Crystal  System  Theory  Remark  Result
perovskite modification of SrTiO<sub>3</sub>  (001) film at +0.5% biaxial strain, space group Ima2, pseudocubic axes a ≤ b, single domain at 0 K and fixed strain  r2SCAN+rVV10 with PBEsol's Born charges and ε∞  this method missed its lab check; a very soft mode makes the permittivity uncertain normal to the film; the cell is polar, so this may be a frozen ferroelectric's response; its symmetry isn't settled; omits the quantum motion that keeps real SrTiO3 non-polar  mean static permittivity 341; static permittivity normal to the film 468; static permittivity along a 277; static permittivity along b 277; static permittivity along c 468
rutile TiO<sub>2</sub> supercell (16 formula units) containing 1 oxygen vacancy and 2 Al substituting for Ti  lowest-energy configuration found, (110) film under +2% biaxial strain, space group Cm, ideal rutile axes with a ≤ b, single domain at 0 K and constant strain  DFT-LDA  the same calculation in r2SCAN+rVV10 missed its lab check; the rutile cell can't hold a distortion that may lower it; for one orientation of the dopants; the cell is polar, so this may be a frozen ferroelectric's response; undoped rutile TiO2 comes out much too soft  mean static permittivity 220; static permittivity normal to the film 48.3; static permittivity along a 242; static permittivity along b 242; static permittivity along c 176
monoclinic (P21/c) HfO2 with Y on 6.25% of the cation sites and compensating vacancies on 1.56% of the O sites  clamped to the polar phase's (001) plane at +1% biaxial strain, in its own lowest orientation, one quasi-random Hf30Y2O63 cell  DFT (PBEsol)  not checked against measurements  mean static permittivity (at fixed strain) 18.7; static permittivity normal to the film (at fixed strain, with its long axis along the film's normal and its twofold axis in the film's plane) 15.7; mean optical permittivity 4.90; lowest principal static permittivity (at fixed strain) 15.4; middle principal static permittivity (at fixed strain) 20.2; highest principal static permittivity (at fixed strain) 20.5
rutile polymorph of TiO<sub>2</sub>  (101) film at +1% biaxial strain, space group P1, the ideal rutile cell's axes, single domain at 0 K and fixed strain  DFT (PBEsol)  the same calculation in r2SCAN+rVV10 missed its lab check; its symmetry isn't settled; undoped rutile TiO2 comes out much too soft  mean static permittivity 362; static permittivity normal to the film 444; static permittivity along a 206; static permittivity along b 207; static permittivity along c 670
P21/c ZrO<sub>2</sub> with 3.12% of the cations replaced by Ca, charge-balanced by O vacancies at 1.56% site concentration  in-plane lattice fixed to the polar phase's (001) plane at +1% biaxial strain, most stable orientation of this phase, one Zr<sub>31</sub>CaO<sub>63</sub> special quasirandom structure  r2SCAN+rVV10  not checked against measurements  mean static permittivity (at fixed strain) 20.3; static permittivity normal to the film (at fixed strain, with its long axis along the film's normal and its twofold axis in the film's plane) 16.8; mean optical permittivity 4.84; lowest principal static permittivity (at fixed strain) 16.5; middle principal static permittivity (at fixed strain) 21.9; highest principal static permittivity (at fixed strain) 22.4
charge-compensated La/Gd co-doped polar orthorhombic HfO<sub>2</sub> (Pca2_1) with La on 3.12% and Gd on 3.12% of cation sites and vacancies on 1.56% of O sites  σ = 0, single SQS configuration, Hf<sub>30</sub>LaGdO<sub>63</sub>  r2SCAN meta-GGA  -  mean static permittivity (at fixed strain) 22.2; static permittivity along the long axis a (at fixed strain) 20.0; static permittivity along b (at fixed strain) 23.4; static permittivity along the polar axis c (at fixed strain) 23.3
rutile TiO2 with 1 Zr for Ti in 8 formula units  (110) film at +2% biaxial strain, space group Cm, the ideal rutile cell's axes a ≤ b, single domain at 0 K and fixed strain  r2SCAN+rVV10 with PBEsol's Born charges and ε∞  this method missed its lab check; functionals disagree on how polar it is; for one orientation of the dopants; the cell is polar, so this may be a frozen ferroelectric's response; its symmetry isn't settled; undoped rutile TiO2 comes out much too soft  mean static permittivity 1800; static permittivity normal to the film 109; static permittivity along a 700; static permittivity along b 700; static permittivity along c 3990
In-doped rutile TiO<sub>2</sub> with 2 In replacing Ti and 2 interstitial H per 8 formula units  lowest arrangement found, stress-free, space group Ima2, the ideal rutile cell's axes a ≤ b, single domain at 0 K and fixed strain  DFT (PBEsol)  the same calculation in r2SCAN+rVV10 missed its lab check; undoped rutile TiO2 comes out much too soft  mean static permittivity 43.6; static permittivity along a 42.3; static permittivity along b 42.3; static permittivity along c 46.1
ZrO<sub>2</sub> in the tetragonal P42/nmc phase with 37.5% tin substitution on the cation sublattice  σ = 0, single SQS configuration, Zr<sub>20</sub>Sn<sub>12</sub>O<sub>64</sub>  r2SCAN meta-GGA  the same calculation in r2SCAN+rVV10 missed its lab check; functionals disagree widely  mean static permittivity (at fixed strain) 62.7; lowest principal static permittivity (at fixed strain) 16.0; middle principal static permittivity (at fixed strain) 65.3; highest principal static permittivity (at fixed strain) 106.9
Mg-doped polar orthorhombic Hf<sub>0.5</sub>Zr<sub>0.5</sub>O<sub>2</sub> (Pca2₁) with Mg on 3.12% of cation sites and charge-compensating vacancies on 1.56% of O sites  (001) film, -2% biaxial strain, one Zr<sub>16</sub>Hf<sub>15</sub>MgO<sub>63</sub> SQS  DFT (PBEsol)  not checked against measurements  mean static permittivity (at fixed strain) 22.8; static permittivity normal to the film (at fixed strain) 24.9; mean optical permittivity 5.26; static permittivity along the long axis a (at fixed strain) 19.7; static permittivity along b (at fixed strain) 23.7; static permittivity along the polar axis c (at fixed strain) 24.9
monoclinic P21/c ZrO<sub>2</sub>  epitaxially strained to the (001) plane of the polar phase at +2% biaxial strain, in its own lowest-energy orientation  r2SCAN+rVV10  not checked against measurements  mean static permittivity (at fixed strain) 19.5; static permittivity normal to the film (at fixed strain, with its long axis in the film's plane and its twofold axis in the film's plane) 22.2; mean optical permittivity 4.86; lowest principal static permittivity (at fixed strain) 16.4; middle principal static permittivity (at fixed strain) 20.0; highest principal static permittivity (at fixed strain) 22.2
tetragonal (P42/nmc) ZrO2 with Er on 6.25% of the cation sites and compensating vacancies on 1.56% of the O sites  clamped to the polar phase's (001) plane at -2% biaxial strain, in its own lowest orientation, one quasi-random Zr30Er2O63 cell  DFT-LDA  the same calculation in r2SCAN+rVV10 missed its lab check  mean static permittivity (at fixed strain) 32.5; static permittivity normal to the film (at fixed strain, with its fourfold axis in the film's plane) 38.1; lowest principal static permittivity (at fixed strain) 22.8; middle principal static permittivity (at fixed strain) 35.7; highest principal static permittivity (at fixed strain) 39.0
Hf<sub>0.5</sub>Zr<sub>0.5</sub>O<sub>2</sub> in the tetragonal P42/nmc phase with 12.5% cerium substitution on the cation sublattice  in-plane lattice fixed to the polar phase's (111) plane at 0% biaxial strain, most stable orientation of this phase, one Hf<sub>14</sub>Zr<sub>14</sub>Ce<sub>4</sub>O<sub>64</sub> special quasirandom structure  DFT-LDA  the same calculation in r2SCAN+rVV10 missed its lab check  mean static permittivity (at fixed strain) 44.5; static permittivity normal to the film (at fixed strain, with its fourfold axis at about 55° to the film's normal) 43.8; lowest principal static permittivity (at fixed strain) 23.1; middle principal static permittivity (at fixed strain) 49.6; highest principal static permittivity (at fixed strain) 61.0
Hf<sub>0.5</sub>Zr<sub>0.5</sub>O<sub>2</sub> in the tetragonal P42/nmc phase with 6.25% cerium substitution on the cation sublattice  in-plane lattice fixed to the polar phase's (111) plane at -1% biaxial strain, most stable orientation of this phase, one Hf<sub>15</sub>Zr<sub>15</sub>Ce<sub>2</sub>O<sub>64</sub> special quasirandom structure  r2SCAN meta-GGA  the same calculation in r2SCAN+rVV10 missed its lab check; functionals disagree widely  mean static permittivity (at fixed strain) 989.2; static permittivity normal to the film (at fixed strain, with its fourfold axis at about 55° to the film's normal) 2042.9; lowest principal static permittivity (at fixed strain) 19.0; middle principal static permittivity (at fixed strain) 58.8; highest principal static permittivity (at fixed strain) 2889.9
P42/nmc-phase ZrO<sub>2</sub> with 6.25% Si on the cation sublattice, dopants filling neighbouring cation planes one by one, the planes normal to the b axis of the polar phase  unstrained Zr<sub>30</sub>Si<sub>2</sub>O<sub>64</sub> supercell  DFT-LDA  the same calculation in r2SCAN+rVV10 missed its lab check  mean static permittivity (at fixed strain) 31.6; lowest principal static permittivity (at fixed strain) 28.3; middle principal static permittivity (at fixed strain) 28.3; highest principal static permittivity (at fixed strain) 38.3
perovskite SrTiO3 with 1 Zr for Ti in 4 formula units  (001) film clamped to the lattice of SrVO3, space group P4, pseudocubic axes a ≤ b, single domain at 0 K and fixed strain  r2SCAN+rVV10 with PBEsol's Born charges and ε∞  this method missed its lab check; for one orientation of the dopants; the cell is polar, so this may be a frozen ferroelectric's response; omits the quantum motion that keeps real SrTiO3 non-polar  mean static permittivity 52.5; static permittivity normal to the film 41.5; static permittivity along a 58.0; static permittivity along b 58.0; static permittivity along c 41.5
P42/nmc Hf<sub>0.5</sub>Zr<sub>0.5</sub>O<sub>2</sub> containing 12.5 cation% Al, 6.25 cation% Ti and compensating vacancies on 3.12% of O sites  σ = 0, single SQS configuration, Hf<sub>13</sub>Zr<sub>13</sub>Al<sub>4</sub>Ti<sub>2</sub>O<sub>62</sub>  r2SCAN+rVV10  this method missed its lab check; the tetragonal cell is distorted, and is tetragonal only on average  mean static permittivity (at fixed strain) 32.5; lowest principal static permittivity (at fixed strain) 19.4; middle principal static permittivity (at fixed strain) 37.5; highest principal static permittivity (at fixed strain) 40.6
tetragonal (P42/nmc) phase of ZrO<sub>2</sub> doped with Ga on 6.25% of cation sites, with 1.56% of the O sites vacant for charge compensation  in-plane lattice fixed to the polar phase's (111) plane at +3% biaxial strain, most stable orientation of this phase, one Zr<sub>30</sub>Ga<sub>2</sub>O<sub>63</sub> special quasirandom structure  r2SCAN meta-GGA  the same calculation in r2SCAN+rVV10 missed its lab check; the tetragonal cell is distorted, and is tetragonal only on average  mean static permittivity (at fixed strain) 44.0; static permittivity normal to the film (at fixed strain, with its fourfold axis at about 55° to the film's normal) 30.7; lowest principal static permittivity (at fixed strain) 19.3; middle principal static permittivity (at fixed strain) 36.4; highest principal static permittivity (at fixed strain) 76.3
polar orthorhombic (Pca21) HfO2 with La on 6.25% of the cation sites and compensating vacancies on 1.56% of the O sites  (111) film at -2% biaxial strain, one quasi-random Hf30La2O63 cell  r2SCAN meta-GGA  not checked against measurements  mean static permittivity (at fixed strain) 21.9; static permittivity normal to the film (at fixed strain) 24.2; mean optical permittivity 4.68; static permittivity along the long axis a (at fixed strain) 19.7; static permittivity along b (at fixed strain) 22.8; static permittivity along the polar axis c (at fixed strain) 23.3
Al-P co-doped m-HfO<sub>2</sub> (P21/c), 6.25 cat% Al and 6.25 cat% P  σ = 0, single SQS configuration, Hf<sub>28</sub>Al<sub>2</sub>P<sub>2</sub>O<sub>64</sub>  DFT-LDA  -  mean static permittivity (at fixed strain) 16.5; lowest principal static permittivity (at fixed strain) 14.1; middle principal static permittivity (at fixed strain) 16.5; highest principal static permittivity (at fixed strain) 18.8
tetragonal (P42/nmc) ZrO2 with Al on 12.5% of the cation sites, Ge on 6.25% of the cation sites and compensating vacancies on 3.12% of the O sites  stress-free, one quasi-random Zr26Al4Ge2O62 cell  r2SCAN+rVV10  this method missed its lab check; the tetragonal cell is distorted, and is tetragonal only on average  mean static permittivity (at fixed strain) 25.0; lowest principal static permittivity (at fixed strain) 19.8; middle principal static permittivity (at fixed strain) 24.9; highest principal static permittivity (at fixed strain) 30.2
P42/nmc HfO<sub>2</sub> containing 12.5 cation% Gd, 6.25 cation% Ge and compensating vacancies on 3.12% of O sites  σ = 0, single SQS configuration, Hf<sub>26</sub>Gd<sub>4</sub>Ge<sub>2</sub>O<sub>62</sub>  DFT (PBEsol)  the same calculation in r2SCAN+rVV10 missed its lab check; the tetragonal cell is distorted, and is tetragonal only on average  mean static permittivity (at fixed strain) 33.8; lowest principal static permittivity (at fixed strain) 26.6; middle principal static permittivity (at fixed strain) 31.3; highest principal static permittivity (at fixed strain) 43.6
P42/nmc-phase HfO<sub>2</sub> with 6.25% Sc cation substitution, charge-compensated by vacancies on 1.56% of O sites, plus uncompensated vacancies on another 3.12% of O sites  σ = 0, single SQS configuration, Hf<sub>30</sub>Sc<sub>2</sub>O<sub>61</sub>  DFT-LDA  the same calculation in r2SCAN+rVV10 missed its lab check; the tetragonal cell is distorted, and is tetragonal only on average  mean static permittivity (at fixed strain) 28.1; lowest principal static permittivity (at fixed strain) 21.2; middle principal static permittivity (at fixed strain) 27.7; highest principal static permittivity (at fixed strain) 35.3
Hf<sub>0.5</sub>Zr<sub>0.5</sub>O<sub>2</sub> in the tetragonal P42/nmc phase with 18.8% silicon substitution on the cation sublattice  σ = 0, single SQS configuration, Hf<sub>13</sub>Zr<sub>13</sub>Si<sub>6</sub>O<sub>64</sub>  HSE06 hybrid DFT  the same calculation in r2SCAN+rVV10 missed its lab check; the tetragonal cell is distorted, and is tetragonal only on average; the cell is held, and may deform if free  mean static permittivity (at fixed strain) 23.7; lowest principal static permittivity (at fixed strain) 18.3; middle principal static permittivity (at fixed strain) 21.6; highest principal static permittivity (at fixed strain) 31.2